Simulation summary

[PBEsol] GaIn6P7 (space group R3m), -2.4% biaxial strain in the (0001) plane, other dimensions held: mean electron mass = 0.08 m_e
[r²SCAN] AlInO3 (space group R-3c): mean electron mass = 0.29 m_e